First-principles data

Calculations on niobium incorporated on the silicon sublattice in wurtzite-derived ZnSiN$_{2}$ (1 of 8 replaced) with r2SCAN+rVV10 yield a cell spin magnetic moment of 1 μB and a maximum site-projected spin moment of 0.488 μB.
Calculations on the (11$\bar{2}$0) face of rhombohedral GaVO$_{2}$ (R$\bar{3}$m) (film 5.5 angstroms in thickness) with GGA-PBEsol yield a surface energy γ of 1.12 J/m^2.
With HSE06 hybrid DFT, we obtain for orthorhombic Al$_{6}$GaP$_{3}$As$_{4}$ (Imm2) a theoretical width of the largest electronic gap close to E$_{F}$ of 2.133 eV and a theoretical energy gap between occupied and unoccupied states of 2.133 eV.
With HSE06 hybrid DFT, we obtain for tetragonal Sn$_{2}$CuLi$_{2}$ (I4$_{1}$/amd) a density of states N(E) averaged over approximately E$_{F}$ ± 0.2 eV of 0.225 states/eV per atom.
With mBEEF, we obtain for a neutral I interstitial in SrI4 (P-1) (30-atom cell) a cell spin magnetic moment of 1 μB and a maximum site-projected spin moment of 0.317 μB.
With GGA-PBEsol, we obtain for a neutral vacancy on the lanthanum sublattice (next to 8 Cu and 4 Pd) in orthorhombic Cu$_{3}$PdLa$_{2}$ (Fmmm) (36-atom supercell, referenced to the pure elements) a defect formation energy of 3.87 eV.
Calculations on phosphorus incorporated on the arsenic sublattice in triclinic Pd$_{3}$As (P1) (1 of 8 replaced) with r2SCAN meta-GGA yield a lattice parameter a of 4.820 angstrom, a lattice constant b of 7.487 angstrom, a lattice constant c of 7.491 angstrom, an average distance from the dopant site to its 9 nearest neighbors of 2.491 angstrom and a relative change in volume per atom of -0.722 %.
With PBEsol+SOC, we obtain for the (100) surface of Ni5O8 (C2/m) (4.5 Å film) (remark: not the ground state) a maximum site-projected spin moment of 1.291 μB and a magnitude of the largest atomic orbital magnetic moment of 0.110 μB.
Calculations on orthorhombic Ga$_{3}$V$_{4}$Ta (Immm) with r2SCAN+SOC yield a density of states N(E) averaged over approximately E$_{F}$ ± 0.2 eV of 0.592 states/eV per atom.
Calculations on the (100) surface of Zr2Nb (P4/nmm) (8.3 Å film) with HSE06 hybrid DFT yield a density of states N(E) averaged over approximately E$_{F}$ ± 0.2 eV of 0.937 states/eV per atom.
With HSE06 hybrid DFT, we obtain for Zr4N3 (I4/mmm) a theoretical band gap of 0.00 eV.
Calculations on a slab model of the (100) surface of AgLaAsF (roughly 8 angstroms thick, using the ordered phase's crystallographic axes, outermost fluorine atoms replaced by chlorine) with GGA-PBEsol yield an electron work function of 4.18 eV.
Calculations on a neutral S-on-Sb antisite (3-fold site) in a sheet of Sb2AsS2 (30-atom cell) with GGA-PBEsol yield an electron work function of 3.61 eV.
Calculations on tetragonal AlCd$_{2}$AgTe$_{4}$ (I$\bar{4}$2m) with DFT-LDA yield a V/N of 30.6 Å³/atom.
Calculations on the (100) face of tetragonal PtRh$_{2}$Ru (I$\bar{4}$m2) (film 5.7 angstroms in thickness) with HSE03 yield a theoretical band gap of 0.00 eV.
With HISS+SOC, we obtain for the (010) face of orthorhombic PdK$_{2}$F$_{3}$Br (Amm2) (film 14.8 angstroms in thickness) a theoretical smallest valence-to-conduction band gap at the same k-point of 3.201 eV.